the sublimation Zn4(C6H10NO2)4(Me)4(s) → Zn4(C6H10NO2)4(Me)4(g) (C6H10NO2 has SMILES O=C([O-])N1CCCCC1), molecular crystal, space group P42/n, 2 formula units per primitive cell
functional: r2SCAN-D4//rev-vdW-DF2
remark: the same calculation in rev-vdW-DF2 missed its lab check on differences between like compounds
sublimation energy excluding zero-point and thermal contributions: 179.4 kJ mol⁻¹
ΔH_subl at 298 K (est., static energy less 2RT): 174.4 kJ mol⁻¹
D4 contribution to ΔE_sub (static): 118.9 kJ mol⁻¹

solid V(acac)2O, molecular crystal, space group P-1, Z = 2 in the primitive cell
functional: r2SCAN-D4//rev-vdW-DF2
remark: the same calculation in rev-vdW-DF2 missed its lab check on differences between like compounds
sublimation energy excluding zero-point and thermal contributions: 138.7 kJ mol⁻¹
enthalpy change on sublimation at 298 K: 133.4 kJ mol⁻¹
D4 contribution to ΔE_sub (static): 65.2 kJ mol⁻¹

solid Ga2(C4H10N2O2)(iPr)4 (C4H10N2O2 has SMILES CN([O-])CCN(C)[O-]), molecular crystal, space group P-1, Z = 2 in the primitive cell
functional: PBE0-D4//rev-vdW-DF2
remark: the same calculation in rev-vdW-DF2 missed its lab check on differences between like compounds
sublimation energy excluding zero-point and thermal contributions: 120.3 kJ mol⁻¹
ΔH_subl at 298 K (est., static energy less 2RT): 115.4 kJ mol⁻¹
D4 contribution to ΔE_sub (static): 124.2 kJ mol⁻¹

solid W(iPr-amd)(C5Me5)(CO)2, molecular crystal, space group P212121, 4 formula units per primitive cell
functional: rev-vdW-DF2
remark: this method missed its lab check on differences between like compounds; this functional's sublimation energies depend on the pseudopotentials
sublimation energy excluding zero-point and thermal contributions: 140.9 kJ mol⁻¹
ΔH_subl at 298 K (est., static energy less 2RT): 136.0 kJ mol⁻¹
energy required to separate the crystal into isolated molecules frozen at their crystal geometry: 145.0 kJ mol⁻¹
molecular relaxation energy (gas-phase minimum minus isolated molecule at its crystal geometry): -4.1 kJ mol⁻¹

solid Hf(C8H14NO2)2(OtBu)2 (C8H14NO2 has SMILES CC1(C)COC(C(C)(C)[O-])=N1), molecular crystal, space group P21/c, Z = 4 in the primitive cell
functional: r2SCAN+rVV10//rev-vdW-DF2
remark: the same calculation in rev-vdW-DF2 missed its lab check on differences between like compounds
sublimation energy excluding zero-point and thermal contributions: 143.6 kJ mol⁻¹
ΔH_subl at 298 K (est., static energy less 2RT): 138.6 kJ mol⁻¹

solid Hf(C5H4tBu)2Cl2, molecular crystal, space group P21, 2 formula units per primitive cell, hypothetical packing copied from the Ti analogue
functional: rev-vdW-DF2
remark: this method missed its lab check on differences between like compounds; this functional's sublimation energies depend on the pseudopotentials
sublimation energy excluding zero-point and thermal contributions: 142.1 kJ mol⁻¹
ΔH_subl at 298 K (est., static energy less 2RT): 137.1 kJ mol⁻¹
energy required to separate the crystal into isolated molecules frozen at their crystal geometry: 146.3 kJ mol⁻¹
molecular relaxation energy (gas-phase minimum minus isolated molecule at its crystal geometry): -4.2 kJ mol⁻¹

the sublimation 1/3 Cu3(C5H4F3N2)3(s) → CuC5F3H4N2(g) (C5H4F3N2 has SMILES Cc1cc(C(F)(F)F)n[n-]1), molecular crystal, space group Cc, 2 formula units per primitive cell
functional: PBE0-D4//rev-vdW-DF2
remark: the same calculation in rev-vdW-DF2 missed its lab check on differences between like compounds
sublimation energy excluding zero-point and thermal contributions: 322.3 kJ mol⁻¹
ΔH_subl at 298 K (est., static energy less 2RT): 317.3 kJ mol⁻¹

solid Pd(C12H28NP2Te2)2 (C12H28NP2Te2 has SMILES CC(C)P(=[Te])(N=P([Te-])(C(C)C)C(C)C)C(C)C), molecular crystal, space group P-1, 1 formula unit per primitive cell
functional: r2SCAN+rVV10//rev-vdW-DF2
remark: the same calculation in rev-vdW-DF2 missed its lab check on differences between like compounds
sublimation energy excluding zero-point and thermal contributions: 224.3 kJ mol⁻¹
ΔH_subl at 298 K (est., static energy less 2RT): 219.4 kJ mol⁻¹

solid Ni(C6H14PSe2)2 (C6H14PSe2 has SMILES CC(C)P(=[Se])([Se-])C(C)C), molecular crystal, space group P21/c, 2 formula units per primitive cell
functional: PBE0-D4//rev-vdW-DF2
remark: the same calculation in rev-vdW-DF2 missed its lab check on differences between like compounds
sublimation energy excluding zero-point and thermal contributions: 161.0 kJ mol⁻¹
enthalpy change on sublimation at 298 K: 158.0 kJ mol⁻¹
D4 contribution to ΔE_sub (static): 159.8 kJ mol⁻¹

formation of RuC4O4(g) from 1/3 Ru3(CO)12(s), molecular crystal, space group P21/c, Z = 4 in the primitive cell
functional: r2SCAN-D4//rev-vdW-DF2
remark: the same calculation in rev-vdW-DF2 missed its lab check on differences between like compounds
sublimation energy excluding zero-point and thermal contributions: 167.2 kJ mol⁻¹
enthalpy change on sublimation at 298 K: 160.9 kJ mol⁻¹

solid Mo(C20H30Si)H2 (C20H30Si has SMILES Cc1c(C)c(C)[c-]([Si](C)(C)[c-]2c(C)c(C)c(C)c2C)c1C), molecular crystal, P-1 symmetry, primitive-cell Z = 4, hypothetical structure with the W analogue as template
functional: r2SCAN+rVV10//rev-vdW-DF2
remark: the same calculation in rev-vdW-DF2 missed its lab check on differences between like compounds
sublimation energy excluding zero-point and thermal contributions: 135.4 kJ mol⁻¹
ΔH_subl at 298 K (est., static energy less 2RT): 130.4 kJ mol⁻¹

solid Fe(C5Me5)2, molecular crystal, space group Cmce, 2 formula units per primitive cell
functional: r2SCAN+rVV10//rev-vdW-DF2
remark: the same calculation in rev-vdW-DF2 missed its lab check on differences between like compounds
sublimation energy excluding zero-point and thermal contributions: 119.5 kJ mol⁻¹
enthalpy change on sublimation at 298 K: 115.5 kJ mol⁻¹

the sublimation 1/2 Ga2(C2H4S2)2(Me)2(s) → GaC3H7S2(g) (C2H4S2 has SMILES [S-]CC[S-]), molecular crystal, space group P-1, 1 formula unit per primitive cell
functional: r2SCAN+rVV10//rev-vdW-DF2
remark: the same calculation in rev-vdW-DF2 missed its lab check on differences between like compounds; a free molecule has an imaginary mode
sublimation energy excluding zero-point and thermal contributions: 136.9 kJ mol⁻¹
enthalpy change on sublimation at 298 K: 131.3 kJ mol⁻¹

formation of MnC5O5(g) from 1/2 Mn2(CO)10(s), molecular crystal, space group C2/c, Z = 2 in the primitive cell
functional: rev-vdW-DF2
remark: this method missed its lab check on differences between like compounds; this functional's sublimation energies depend on the pseudopotentials
sublimation energy excluding zero-point and thermal contributions: 127.9 kJ mol⁻¹
enthalpy change on sublimation at 298 K: 121.5 kJ mol⁻¹

solid Al(C9H19N)(C3HF6O)3 (C9H19N has SMILES CC1(C)CCCC(C)(C)N1, C3HF6O has SMILES [O-]C(C(F)(F)F)C(F)(F)F), molecular crystal, P21/c symmetry, primitive-cell Z = 4, hypothetical structure with the In analogue as template
functional: rev-vdW-DF2
remark: this method missed its lab check on differences between like compounds; this functional's sublimation energies depend on the pseudopotentials
sublimation energy excluding zero-point and thermal contributions: 133.4 kJ mol⁻¹
ΔH_subl at 298 K (est., static energy less 2RT): 128.4 kJ mol⁻¹
energy required to separate the crystal into isolated molecules frozen at their crystal geometry: 137.8 kJ mol⁻¹
molecular relaxation energy (gas-phase minimum minus isolated molecule at its crystal geometry): -4.4 kJ mol⁻¹

the sublimation 2 HfI4(s) → Hf2I8(g), chain structure, space group C2/c, 4 formula units per primitive cell
functional: r2SCAN-D4//rev-vdW-DF2
remark: the same calculation in rev-vdW-DF2 missed its lab check on differences between like compounds
sublimation energy excluding zero-point and thermal contributions: 164.7 kJ mol⁻¹
enthalpy change on sublimation at 298 K: 159.8 kJ mol⁻¹

the sublimation Al3(C4H9O)3Cl6(s) → Al3(C4H9O)3Cl6(g) (C4H9O has SMILES CCCC[O-]), molecular crystal, space group P-1, 4 formula units per primitive cell, an ordered model of a disordered crystal
functional: r2SCAN-D4//rev-vdW-DF2
remark: the same calculation in rev-vdW-DF2 missed its lab check on differences between like compounds
sublimation energy excluding zero-point and thermal contributions: 135.2 kJ mol⁻¹
ΔH_subl at 298 K (est., static energy less 2RT): 130.2 kJ mol⁻¹
D4 contribution to ΔE_sub (static): 84.1 kJ mol⁻¹

CdI2 sublimation, layered structure, space group P-3m1, 1 formula unit per primitive cell
functional: r2SCAN-D4//rev-vdW-DF2
remark: the same calculation in rev-vdW-DF2 missed its lab check on differences between like compounds
sublimation energy excluding zero-point and thermal contributions: 140.8 kJ mol⁻¹
enthalpy change on sublimation at 298 K: 137.3 kJ mol⁻¹
D4 contribution to ΔE_sub (static): 32.8 kJ mol⁻¹

solid Ti(C5H5)(C3H3N2)Cl2 (C3H3N2 has SMILES c1cn[n-]c1), molecular solid, Pbca (No. 61), 8 formula units per unit cell
functional: rev-vdW-DF2
remark: this method missed its lab check on differences between like compounds; this functional's sublimation energies depend on the pseudopotentials
sublimation energy excluding zero-point and thermal contributions: 107.8 kJ mol⁻¹
ΔH_subl at 298 K (est., static energy less 2RT): 102.9 kJ mol⁻¹
energy required to separate the crystal into isolated molecules frozen at their crystal geometry: 111.9 kJ mol⁻¹
molecular relaxation energy (gas-phase minimum minus isolated molecule at its crystal geometry): -4.1 kJ mol⁻¹

solid Zr(C13H14Si)(NMe2)2 (C13H14Si has SMILES c1c[cH-]c([Si]2(c3cc[cH-]c3)CCC2)c1), molecular crystal, space group P-1, 2 formula units per primitive cell
functional: r2SCAN-D4//rev-vdW-DF2
remark: the same calculation in rev-vdW-DF2 missed its lab check on differences between like compounds
sublimation energy excluding zero-point and thermal contributions: 109.0 kJ mol⁻¹
ΔH_subl at 298 K (est., static energy less 2RT): 104.1 kJ mol⁻¹
D4 contribution to ΔE_sub (static): 76.8 kJ mol⁻¹

Au(PF3)Cl in the solid state, molecular crystal, orthorhombic, sp. gr. Pnma, 4 f.u. per unit cell
functional: rev-vdW-DF2
remark: this method missed its lab check on differences between like compounds; this functional's sublimation energies depend on the pseudopotentials
sublimation energy excluding zero-point and thermal contributions: 78.5 kJ mol⁻¹
enthalpy change on sublimation at 298 K: 73.7 kJ mol⁻¹
energy required to separate the crystal into isolated molecules frozen at their crystal geometry: 85.2 kJ mol⁻¹
molecular relaxation energy (gas-phase minimum minus isolated molecule at its crystal geometry): -6.8 kJ mol⁻¹

sublimation Fe2(C4H14NSi2)4(s) → Fe2(C4H14NSi2)4(g) (C4H14NSi2 has SMILES C[SiH](C)[N-][SiH](C)C), P-1 molecular crystal with 1 formula unit in the primitive unit cell
functional: PBE0-D4//rev-vdW-DF2
remark: the same calculation in rev-vdW-DF2 missed its lab check on differences between like compounds; the crystal's bond lengths may be wrong, to judge by measurements
sublimation energy excluding zero-point and thermal contributions: 149.2 kJ mol⁻¹
ΔH_subl at 298 K (est., static energy less 2RT): 144.2 kJ mol⁻¹
D4 contribution to ΔE_sub (static): 177.1 kJ mol⁻¹

solid Mo(C5H4tBu)2(Se2), molecular crystal, space group P21/c, Z = 4 in the primitive cell
functional: rev-vdW-DF2
remark: this method missed its lab check on differences between like compounds; this functional's sublimation energies depend on the pseudopotentials
sublimation energy excluding zero-point and thermal contributions: 147.0 kJ mol⁻¹
ΔH_subl at 298 K (est., static energy less 2RT): 142.0 kJ mol⁻¹
energy required to separate the crystal into isolated molecules frozen at their crystal geometry: 150.7 kJ mol⁻¹
molecular relaxation energy (gas-phase minimum minus isolated molecule at its crystal geometry): -3.7 kJ mol⁻¹

solid C8H24O12Si8 (SMILES C[Si]12O[Si]3(C)O[Si]4(C)O[Si](C)(O1)O[Si]1(C)O[Si](C)(O2)O[Si](C)(O3)O[Si](C)(O4)O1), R-3 molecular crystal with 1 formula unit in the primitive unit cell
functional: rev-vdW-DF2
remark: this method missed its lab check on differences between like compounds; this functional's sublimation energies depend on the pseudopotentials
sublimation energy excluding zero-point and thermal contributions: 150.7 kJ mol⁻¹
enthalpy change on sublimation at 298 K: 148.0 kJ mol⁻¹
energy required to separate the crystal into isolated molecules frozen at their crystal geometry: 152.4 kJ mol⁻¹
molecular relaxation energy (gas-phase minimum minus isolated molecule at its crystal geometry): -1.7 kJ mol⁻¹

solid Nd(C12H22NO2)3 (C12H22NO2 has SMILES CCC(C=C([O-])C(C)(C)C)=NCCOC), molecular crystal, space group P-1, Z = 2 in the primitive cell
functional: rev-vdW-DF2
remark: this method missed its lab check on differences between like compounds; this functional's sublimation energies depend on the pseudopotentials
sublimation energy excluding zero-point and thermal contributions: 186.0 kJ mol⁻¹
ΔH_subl at 298 K (est., static energy less 2RT): 181.0 kJ mol⁻¹
energy required to separate the crystal into isolated molecules frozen at their crystal geometry: 200.9 kJ mol⁻¹
molecular relaxation energy (gas-phase minimum minus isolated molecule at its crystal geometry): -14.9 kJ mol⁻¹

the sublimation 1/4 Zn4(C2H7N2)4(Et)4(s) → ZnC4H12N2(g) (C2H7N2 has SMILES CN(C)[NH-]), molecular crystal, space group P21/c, 4 formula units per primitive cell
functional: r2SCAN+rVV10//rev-vdW-DF2
remark: the same calculation in rev-vdW-DF2 missed its lab check on differences between like compounds
sublimation energy excluding zero-point and thermal contributions: 184.1 kJ mol⁻¹
ΔH_subl at 298 K (est., static energy less 2RT): 179.1 kJ mol⁻¹

solid Pd(C8H8NO)2 (C8H8NO has SMILES CC([O-])=Cc1ccccn1), molecular crystal, space group P21/c, 2 formula units per primitive cell
functional: r2SCAN+rVV10//rev-vdW-DF2
remark: the same calculation in rev-vdW-DF2 missed its lab check on differences between like compounds
sublimation energy excluding zero-point and thermal contributions: 160.9 kJ mol⁻¹
enthalpy change on sublimation at 298 K: 157.1 kJ mol⁻¹

solid Al(C5H6ClO2)3 (C5H6ClO2 has SMILES CC(=O)C(Cl)=C(C)[O-]), molecular crystal, space group C2/c, Z = 2 in the primitive cell
functional: rev-vdW-DF2
remark: this method missed its lab check on differences between like compounds; this functional's sublimation energies depend on the pseudopotentials
sublimation energy excluding zero-point and thermal contributions: 150.8 kJ mol⁻¹
ΔH_subl at 298 K (est., static energy less 2RT): 145.8 kJ mol⁻¹
energy required to separate the crystal into isolated molecules frozen at their crystal geometry: 155.0 kJ mol⁻¹
molecular relaxation energy (gas-phase minimum minus isolated molecule at its crystal geometry): -4.2 kJ mol⁻¹

the sublimation In2(C5H9O2)2(Et)4(s) → In2(C5H9O2)2(Et)4(g) (C5H9O2 has SMILES [O-]CC1CCCO1), molecular crystal, space group P21/c, 4 formula units per primitive cell, hypothetical packing copied from the Al analogue
functional: rev-vdW-DF2
remark: this method missed its lab check on differences between like compounds; this functional's sublimation energies depend on the pseudopotentials
sublimation energy excluding zero-point and thermal contributions: 129.5 kJ mol⁻¹
ΔH_subl at 298 K (est., static energy less 2RT): 124.6 kJ mol⁻¹
energy required to separate the crystal into isolated molecules frozen at their crystal geometry: 144.2 kJ mol⁻¹
molecular relaxation energy (gas-phase minimum minus isolated molecule at its crystal geometry): -14.7 kJ mol⁻¹

solid Ni(C4H11NO)(acac)2 (C4H11NO has SMILES CN(C)CCO), molecular crystal, space group P-1, Z = 2 in the primitive cell
functional: r2SCAN+rVV10//rev-vdW-DF2
remark: the same calculation in rev-vdW-DF2 missed its lab check on differences between like compounds
sublimation energy excluding zero-point and thermal contributions: 161.6 kJ mol⁻¹
enthalpy change on sublimation at 298 K: 156.6 kJ mol⁻¹

sublimation 1/2 Al2(C6H14NO)2(Me)4(s) → AlC8H20NO(g) (C6H14NO has SMILES CNCC(C)(C)C[O-]), molecular crystal, space group P21/c, Z = 2 in the primitive cell
functional: r2SCAN-D4//rev-vdW-DF2
remark: the same calculation in rev-vdW-DF2 missed its lab check on differences between like compounds
sublimation energy excluding zero-point and thermal contributions: 129.4 kJ mol⁻¹
ΔH_subl at 298 K (est., static energy less 2RT): 124.4 kJ mol⁻¹

solid Al(C4H11N)(Me)Cl2 (C4H11N has SMILES CC(C)(C)N), molecular crystal, space group P212121, 4 formula units per primitive cell
functional: r2SCAN+rVV10//rev-vdW-DF2
remark: the same calculation in rev-vdW-DF2 missed its lab check on differences between like compounds
sublimation energy excluding zero-point and thermal contributions: 116.1 kJ mol⁻¹
enthalpy change on sublimation at 298 K: 111.1 kJ mol⁻¹